Task: estimate the r2SCAN+SOC result for positive charge carriers (holes) in cubic TiRuRhAl [F-43m, #216] (remark: The undoped crystal's own electrons and holes change the coefficient by 10 μV/K or more up to 10¹⁹ per cm³ at 300 K, up to 10²⁰ at 600 K and up to 10²⁰ at 900 K, and the second set's often at heavier doping and lower temperature too. Those values, of which some even have their sign reversed, hang on the gap, and on giving electrons and holes the same relaxation time. HSE06 gives these bands a gap of 0.45 eV).
Answer: (PF/τ)_max (300 K) 7.9 ×10¹⁰ W/(m K² s), (PF/τ)_max (600 K) 22 ×10¹⁰ W/(m K² s) and (PF/τ)_max (900 K) 47 ×10¹⁰ W/(m K² s)

Task: estimate the r2SCAN+SOC result for electrons in ZnAl2TeSe3 [P1].
Answer: maximum power factor divided by relaxation time at 300 K with a Seebeck coefficient magnitude of at least 100 μV/K 2.7 ×10¹⁰ W/(m K² s) and maximum power factor divided by relaxation time at 600 K with a Seebeck coefficient magnitude of at least 100 μV/K 17 ×10¹⁰ W/(m K² s)

Task: estimate the HSE06+SOC result for positive charge carriers (holes) in monoclinic Sr<sub>2</sub>MgTeO<sub>6</sub> [C2/m, #12].
Answer: (PF/τ)_max (300 K) 27 ×10¹⁰ W/(m K² s), (PF/τ)_max (600 K) 52 ×10¹⁰ W/(m K² s) and (PF/τ)_max (900 K) 61 ×10¹⁰ W/(m K² s)

Task: estimate the HSE result for n-type conduction in rhombohedral KPrO<sub>2</sub> [R-3m, #166].
Answer: (PF/τ)_max (300 K) 11 ×10¹⁰ W/(m K² s), (PF/τ)_max (600 K) 32 ×10¹⁰ W/(m K² s) and (PF/τ)_max (900 K) 60 ×10¹⁰ W/(m K² s)

Q: What does HSE06+SOC give for positive charge carriers (holes) in orthorhombic InAsSe [Pnma, #62]?
A: The (PF/τ)_max (300 K) is 13 ×10¹⁰ W/(m K² s), the (PF/τ)_max (600 K) is 28 ×10¹⁰ W/(m K² s) and the (PF/τ)_max (900 K) is 39 ×10¹⁰ W/(m K² s).

Q: What does HSE06+SOC give for electrons in NbO2 [I41/a]?
A: The maximum power factor divided by relaxation time at 300 K with a Seebeck coefficient magnitude of at least 100 μV/K is 13 ×10¹⁰ W/(m K² s).

Task: estimate the HSE06+SOC result for electrons in Ag2CdGeTe2Se2 [Fmm2].
Answer: (PF/τ)_max (300 K) 2.0 ×10¹⁰ W/(m K² s), (PF/τ)_max (600 K) 7.9 ×10¹⁰ W/(m K² s) and (PF/τ)_max (900 K) 17 ×10¹⁰ W/(m K² s)

Q: What does HSE06+SOC give for positive charge carriers (holes) in tetragonal MgInAlS<sub>4</sub> [I-4, #82]?
A: The (PF/τ)_max (300 K) is 24 ×10¹⁰ W/(m K² s), the (PF/τ)_max (600 K) is 33 ×10¹⁰ W/(m K² s) and the (PF/τ)_max (900 K) is 35 ×10¹⁰ W/(m K² s).

Q: What does HSE06+SOC give for n-type conduction in orthorhombic Na<sub>3</sub>AgO<sub>2</sub> [Ibam, #72]?
A: The (PF/τ)_max (300 K) is 3.4 ×10¹⁰ W/(m K² s), the (PF/τ)_max (600 K) is 9.6 ×10¹⁰ W/(m K² s) and the (PF/τ)_max (900 K) is 17 ×10¹⁰ W/(m K² s).

Task: estimate the r2SCAN+SOC result for positive charge carriers (holes) in monoclinic BiTeSe [C2/m, #12] (remark: The undoped crystal's own electrons and holes change the coefficient by 10 μV/K or more up to 10¹⁹ per cm³ at 600 K and up to 10²⁰ at 900 K, and the second set's often at heavier doping and lower temperature too. Those values hang on the gap, and on giving electrons and holes the same relaxation time. r2SCAN usually makes a gap too narrow. HSE06 gives these bands a gap of 0.33 eV).
Answer: (PF/τ)_max (300 K) 16 ×10¹⁰ W/(m K² s), (PF/τ)_max (600 K) 43 ×10¹⁰ W/(m K² s) and (PF/τ)_max (900 K) 63 ×10¹⁰ W/(m K² s)

Q: What does HSE06+SOC give for holes in Tl3AsO4 [P63]?
A: The (PF/τ)_max (300 K) is 14 ×10¹⁰ W/(m K² s), the (PF/τ)_max (600 K) is 24 ×10¹⁰ W/(m K² s) and the (PF/τ)_max (900 K) is 31 ×10¹⁰ W/(m K² s).

Task: estimate the HSE06+SOC result for n-type conduction in orthorhombic Ba<sub>3</sub>MgGe<sub>2</sub> [Ibam, #72].
Answer: (PF/τ)_max (300 K) 10 ×10¹⁰ W/(m K² s), (PF/τ)_max (600 K) 25 ×10¹⁰ W/(m K² s) and (PF/τ)_max (900 K) 37 ×10¹⁰ W/(m K² s)

Task: estimate the HSE06+SOC result for holes in CsLaZnTe3 [Cmcm].
Answer: (PF/τ)_max (300 K) 5.2 ×10¹⁰ W/(m K² s), (PF/τ)_max (600 K) 13 ×10¹⁰ W/(m K² s) and (PF/τ)_max (900 K) 20 ×10¹⁰ W/(m K² s)

Q: What does HSE06+SOC give for n-type conduction in tetragonal BeZnSi<sub>2</sub>As<sub>4</sub> [I-4, #82]?
A: The (PF/τ)_max (300 K) is 12 ×10¹⁰ W/(m K² s), the (PF/τ)_max (600 K) is 35 ×10¹⁰ W/(m K² s) and the (PF/τ)_max (900 K) is 70 ×10¹⁰ W/(m K² s).

Task: estimate the r2SCAN+SOC result for holes in TaBO4 [I41/amd].
Answer: (PF/τ)_max (300 K) 9.7 ×10¹⁰ W/(m K² s), (PF/τ)_max (600 K) 24 ×10¹⁰ W/(m K² s) and (PF/τ)_max (900 K) 41 ×10¹⁰ W/(m K² s)

Task: estimate the r2SCAN+SOC result for n-type conduction in monoclinic CaZnAs [C2/m, #12] (remark: The undoped crystal's own electrons and holes change the coefficient by 10 μV/K or more up to 10¹⁸ per cm³ at 600 K and up to 10¹⁹ at 900 K, and the second set's often at heavier doping and lower temperature too. Those values hang on the gap, and on giving electrons and holes the same relaxation time. r2SCAN usually makes a gap too narrow. HSE06 gives these bands a gap of 0.77 eV).
Answer: maximum power factor divided by relaxation time at 300 K with a Seebeck coefficient magnitude of at least 100 μV/K 4.5 ×10¹⁰ W/(m K² s)

Q: What does r2SCAN+SOC give for n-type conduction in trigonal CoTaTe<sub>2</sub> [P3m1, #156] (remark: The undoped crystal's own electrons and holes change the coefficient by 10 μV/K or more up to 10¹⁹ per cm³ at 600 K and up to 10²⁰ at 900 K, and the second set's often at heavier doping and lower temperature too. Those values, of which some even have their sign reversed, hang on the gap, and on giving electrons and holes the same relaxation time. r2SCAN usually makes a gap too narrow. HSE06 gives these bands a gap of 0.70 eV)?
A: The (PF/τ)_max (300 K) is 27 ×10¹⁰ W/(m K² s), the (PF/τ)_max (600 K) is 59 ×10¹⁰ W/(m K² s) and the (PF/τ)_max (900 K) is 71 ×10¹⁰ W/(m K² s).

Task: estimate the r2SCAN+SOC result for holes in SiTe2 [I-42d] (remark: The undoped crystal's own electrons and holes change the coefficient by 10 μV/K or more up to 10¹⁸ per cm³ at 900 K, and the second set's often at heavier doping and lower temperature too. Those values hang on the gap, and on giving electrons and holes the same relaxation time. r2SCAN usually makes a gap too narrow. HSE06 gives these bands a gap of 1.35 eV).
Answer: maximum power factor divided by relaxation time at 300 K with a Seebeck coefficient magnitude of at least 100 μV/K 3.1 ×10¹⁰ W/(m K² s)

Task: estimate the r2SCAN+SOC result for positive charge carriers (holes) in orthorhombic AgBiSCl<sub>2</sub> [Cmcm, #63] (remark: The undoped crystal's own electrons and holes change the coefficient by 10 μV/K or more up to 10¹⁹ per cm³ at 900 K, and the second set's often at heavier doping and lower temperature too. Those values hang on the gap, and on giving electrons and holes the same relaxation time. r2SCAN usually makes a gap too narrow. HSE06 gives these bands a gap of 1.55 eV).
Answer: (PF/τ)_max (300 K) 15 ×10¹⁰ W/(m K² s), (PF/τ)_max (600 K) 32 ×10¹⁰ W/(m K² s) and (PF/τ)_max (900 K) 43 ×10¹⁰ W/(m K² s)

Task: estimate the r2SCAN+SOC result for holes in BaLaCuSe3 [Cmcm].
Answer: (PF/τ)_max (300 K) 6.0 ×10¹⁰ W/(m K² s), (PF/τ)_max (600 K) 16 ×10¹⁰ W/(m K² s) and (PF/τ)_max (900 K) 26 ×10¹⁰ W/(m K² s)

Q: What does HSE06+SOC give for n-type conduction in rhombohedral CsClO<sub>3</sub> (cesium chlorate) [R3m, #160]?
A: The (PF/τ)_max (300 K) is 9.6 ×10¹⁰ W/(m K² s), the (PF/τ)_max (600 K) is 28 ×10¹⁰ W/(m K² s) and the (PF/τ)_max (900 K) is 51 ×10¹⁰ W/(m K² s).

Q: What does r2SCAN+SOC give for n-type conduction in tetragonal AgBiOS [P4/nmm, #129] (remark: The undoped crystal's own electrons and holes change the coefficient by 10 μV/K or more up to 10¹⁸ per cm³ at 900 K, and the second set's often at heavier doping and lower temperature too. Those values hang on the gap, and on giving electrons and holes the same relaxation time. r2SCAN usually makes a gap too narrow. HSE06 gives these bands a gap of 1.12 eV)?
A: The (PF/τ)_max (300 K) is 2.3 ×10¹⁰ W/(m K² s), the (PF/τ)_max (600 K) is 7.3 ×10¹⁰ W/(m K² s) and the (PF/τ)_max (900 K) is 14 ×10¹⁰ W/(m K² s).

Task: estimate the r2SCAN+SOC result for positive charge carriers (holes) in tetragonal Ag<sub>2</sub>CdSnTe<sub>4</sub> [I-42m, #121] (remark: The undoped crystal's own electrons and holes change the coefficient by 10 μV/K or more up to 10¹⁹ per cm³ at 300 K, up to 10¹⁹ at 600 K and up to 10²⁰ at 900 K, and the second set's often at heavier doping and lower temperature too. Those values, of which some even have their sign reversed, hang on the gap, and on giving electrons and holes the same relaxation time. r2SCAN usually makes a gap too narrow. HSE06 gives these bands a gap of 0.38 eV).
Answer: (PF/τ)_max (300 K) 4.6 ×10¹⁰ W/(m K² s), (PF/τ)_max (600 K) 18 ×10¹⁰ W/(m K² s) and (PF/τ)_max (900 K) 36 ×10¹⁰ W/(m K² s)

Task: estimate the HSE result for positive charge carriers (holes) in tetragonal ErBi<sub>2</sub>O<sub>4</sub>Cl [P4/mmm, #123].
Answer: (PF/τ)_max (300 K) 10 ×10¹⁰ W/(m K² s), (PF/τ)_max (600 K) 32 ×10¹⁰ W/(m K² s) and (PF/τ)_max (900 K) 50 ×10¹⁰ W/(m K² s)

Q: What does HSE06+SOC give for positive charge carriers (holes) in tetragonal CsRb<sub>2</sub>PdF<sub>5</sub> [P4/mbm, #127] (remark: The holes are so heavy that they may hop rather than move in bands, which the calculation assumes)?
A: The (PF/τ)_max (300 K) is 3.2 ×10¹⁰ W/(m K² s), the (PF/τ)_max (600 K) is 2.2 ×10¹⁰ W/(m K² s) and the (PF/τ)_max (900 K) is 1.6 ×10¹⁰ W/(m K² s).

Q: What does HSE06+SOC give for n-type conduction in monoclinic InAl<sub>3</sub>N<sub>4</sub> [Cm, #8]?
A: The (PF/τ)_max (300 K) is 2.1 ×10¹⁰ W/(m K² s), the (PF/τ)_max (600 K) is 5.8 ×10¹⁰ W/(m K² s) and the (PF/τ)_max (900 K) is 10 ×10¹⁰ W/(m K² s).

Q: What does HSE06+SOC give for n-type conduction in monoclinic Ba<sub>7</sub>In<sub>2</sub>Se<sub>6</sub>F<sub>8</sub> [C2/m, #12]?
A: The (PF/τ)_max (300 K) is 5.1 ×10¹⁰ W/(m K² s), the (PF/τ)_max (600 K) is 11 ×10¹⁰ W/(m K² s) and the (PF/τ)_max (900 K) is 17 ×10¹⁰ W/(m K² s).

Task: estimate the r2SCAN+SOC result for positive charge carriers (holes) in monoclinic KVO<sub>2</sub>(SeO<sub>4</sub>)·3H<sub>2</sub>O [P2<sub>1</sub>, #4] (remark: The holes are so heavy that they may hop rather than move in bands, which the calculation assumes).
Answer: (PF/τ)_max (300 K) 1.7 ×10¹⁰ W/(m K² s), (PF/τ)_max (600 K) 1.1 ×10¹⁰ W/(m K² s) and (PF/τ)_max (900 K) 1.3 ×10¹⁰ W/(m K² s)

Q: What does r2SCAN+SOC give for n-type conduction in hexagonal Rb<sub>3</sub>As (rubidium arsenide) [P6<sub>3</sub>/mmc, #194] (remark: The undoped crystal's own electrons and holes change the coefficient by 10 μV/K or more up to 10¹⁸ per cm³ at 300 K, up to 10¹⁹ at 600 K and up to 10¹⁹ at 900 K, and the second set's often at heavier doping and lower temperature too. Those values hang on the gap, and on giving electrons and holes the same relaxation time. r2SCAN usually makes a gap too narrow. HSE06 gives these bands a gap of 0.39 eV)?
A: The maximum power factor divided by relaxation time at 900 K with a Seebeck coefficient magnitude of at least 100 μV/K is 7.5 ×10¹⁰ W/(m K² s).

Q: What does HSE06+SOC give for positive charge carriers (holes) in orthorhombic Ca<sub>2</sub>MgWN<sub>4</sub> [Pmn2<sub>1</sub>, #31]?
A: The (PF/τ)_max (300 K) is 7.5 ×10¹⁰ W/(m K² s), the (PF/τ)_max (600 K) is 16 ×10¹⁰ W/(m K² s) and the (PF/τ)_max (900 K) is 20 ×10¹⁰ W/(m K² s).

Task: estimate the r2SCAN+SOC result for holes in La2ZnSnS5 [Cmc21] (remark: The undoped crystal's own electrons and holes change the coefficient by 10 μV/K or more up to 10¹⁹ per cm³ at 900 K, and the second set's often at heavier doping and lower temperature too. Those values hang on the gap, and on giving electrons and holes the same relaxation time. r2SCAN usually makes a gap too narrow. HSE06 gives these bands a gap of 1.09 eV).
Answer: (PF/τ)_max (300 K) 8.4 ×10¹⁰ W/(m K² s), (PF/τ)_max (600 K) 21 ×10¹⁰ W/(m K² s) and (PF/τ)_max (900 K) 28 ×10¹⁰ W/(m K² s)

Q: What does HSE06+SOC give for n-type conduction in monoclinic Hf<sub>2</sub>TiNi<sub>2</sub>Pd<sub>2</sub>As<sub>4</sub> [Pm, #6]?
A: The (PF/τ)_max (300 K) is 3.5 ×10¹⁰ W/(m K² s), the (PF/τ)_max (600 K) is 9.4 ×10¹⁰ W/(m K² s) and the (PF/τ)_max (900 K) is 11 ×10¹⁰ W/(m K² s).